formula; symmetry; case; method; remark; surface energy per unit area [J/m^2]
L11 NiCu(112̄0) surface; -; film thickness 3.8 Å; EAM (force field); -; 2.88
D03 Fe3Co; Fm-3m; (110) surface, 6.0 Å film; r2SCAN+rVV10; doubtful: it includes the strain energy of another functional's geometry; 2.87
IrPdSi₂(100) surface; #31; film thickness 7.0 Å; PBE; -; 1.85
fluorite-type nickel disilicide(111) surface; -; film thickness 12.4 Å; PBE; -; 1.03